Computed values

monoclinic S<sub>3</sub>Se<sub>2</sub>TeZn<sub>6</sub> (C2) by PBEsol => bulk modulus 68 GPa